formula, space group, case, theory, remark, result
L12 Al3Sc, Pm-3m, Cd on Sc's site, DFT-r2SCAN, not checked against measurements, "one third of the trace of the isotropic elastic dipole tensor, Tr(P)/3 (positive if the defect expands the lattice) 3.2 eV"
OH⁻-mediated Ge–Si bond scission in the SiGe model cluster Ge(SiH3)2F-SiH3 in water, -, "microsolvated by 3 extra waters, 1 mol/L etchant, associative route", ωB97M-V/SMD//B3LYP-D4, this method missed its lab check; the change with temperature is unreliable; ωB97M-V's barriers for Ge and SiGe are far above those from measured etch rates, "effective activation Gibbs energy at 80 °C (maximum rise above the lowest preceding minimum, reactants included) 126.4 kJ mol⁻¹; per-bond log10 TST rate (rate in s⁻¹) for 1 M etchant at T = 80 °C -5.8"
Sn-doped polar orthorhombic (Pca2_1) HfO2 with Sn on 6.25% of the cation sites and uncompensated vacancies on 3.12% of the O sites, -, "0 GPa, Hf30Sn2O62 quasirandom supercell, single configuration, single domain, 1-axis on the long axis, 3-axis on the polarization vector as defined from cubic fluorite", DFT-PBEsol, not checked against measurements, piezoelectric coefficient e33 -1.21 C/m2; piezoelectric coefficient e31 -1.66 C/m2; piezoelectric coefficient e32 -1.58 C/m2; piezoelectric coefficient e15 -0.30 C/m2; piezoelectric coefficient e24 0.59 C/m2
Pca2₁ ZrO2 with Sr on 3.12% and Ta on 6.25% of the cation sites, -, "0 GPa, Zr29Ta2SrO64 quasirandom supercell, single configuration, single domain, 1-axis on the long axis, 3-axis on the polarization vector as defined from cubic fluorite", r2SCAN+rVV10, not checked against measurements, elastic stiffness C44 85 GPa; elastic stiffness C55 87 GPa; elastic stiffness C66 123 GPa
bare Ta(110), -, "reaction RuCp2 → Ru(C5H5)* + C5H5* (dissociative adsorption), 1.23 nm² cell", r2SCAN+rVV10, the saddle covers only a later part of the step, zero-point correction to the activation barrier (from an intermediate) -0.03 eV; zero-point energy correction to the transition-state energy relative to the separated reactants -0.16 eV
interstitial O in amorphous In-Ga-Zn oxide (In:Ga:Zn = 3:1:2), -, "at a site where it rests at charge 0 as a peroxide ion, with O bonded to Zn at 2.16 Å, In at 2.21 Å, In at 2.40 Å, and O bonded to In at 2.12 Å, In at 2.25 Å", HSE06 (relaxed in HSE06), "a learned potential made the glass; not checked against measurements, and a related check on crystals missed; the RPA puts such levels lower in energy; one site in one model; includes a lasting rearrangement of the glass", transition level ε(0/2-) measured down from the CBM 0.90 eV
InGaZnO4 (amorphous), -, "O atom (bonded to 2 In and 2 Zn; 2.86 Å from the defect) at interstitial H (charge -1; as H on metal; nearest metals Zn at 1.8 Å, Ga at 1.8 Å, In at 2.1 Å, In at 2.7 Å and Zn at 3.1 Å)", HSE06 on r2SCAN geometries, such values missed their lab check; a learned potential made the glass; usually not the lowest form at this charge, ¹⁷O quadrupole coupling constant (C_Q) -3.65 MHz
amorphous indium-gallium oxide (1:5 In:Ga), -, "O atom (of a hydroxyl; neighbours Ga at 1.86 Å (which has 4 O), Ga at 1.96 Å (5 O); H at 0.982 Å; 0.98 Å from the defect) at interstitial H (charge +1; as a hydroxyl; nearest metals Ga at 2.3 Å, Ga at 2.4 Å, Ga at 2.5 Å, Ga at 2.8 Å and Ga at 3.4 Å)", HSE06 on r2SCAN geometries, such values missed their lab check; a learned potential made the glass; includes a lasting rearrangement of the glass, ¹⁷O quadrupole coupling constant (C_Q) 7.62 MHz; asymmetry parameter of the nuclear quadrupole interaction 0.28
Ni in place of one Al atom 4.1 Å below the Al/Co-terminated CoAl(110) surface, -, -, BEEF-vdW on rescaled rev-vdW-DF2 geometries, the same calculation in rev-vdW-DF2 missed its lab check on pure metals, "substitution energy E_sub (Ni from FM bulk Ni, Al to bulk Al) 1.78 eV"
regular Si-Si bond near the SiO2/Si(001) interface (model 3), -, 1.6 Å from interface 1 on the Si side, HISS, one site in one model; a metastable level in HSE06; the same calculation in HSE06 missed its lab check, thermodynamic charge-state transition energy (+2/+1) from the top of the silicon valence band 0.01 eV
pair of neutral Ar and K atoms in vacuum, -, "lowest-lying state found, taken as positive with the positive pole at K", scalar-relativistic r2SCAN, -, μ at 1 Å separation 0.30 D; μ at 1.1 Å separation 0.23 D; μ at 1.2 Å separation -0.30 D; μ at 1.3 Å separation -0.01 D; μ at 1.4 Å separation 0.39 D; μ at 1.5 Å separation 0.41 D
a shorted capacitor of polar (Pca21) Hf0.5Zr0.5O2 (001) between RuAl(110) electrodes, -, "8 cation planes thick, ordered alloy, CsCl-type RuAl strained to fit the film, abrupt single-domain model, polarization counted from cubic fluorite, polarized from bottom to top, with one O moved from the film's outermost layer into the electrode at the top interface, one per 79 Å², neutral cell", PBEsol with a finer k-mesh on r2SCAN+rVV10 geometries, not checked against measurements; an unfinished lab check has two electrodes in the wrong order, energy to remove that O from the film and insert it into the electrode 2.27 eV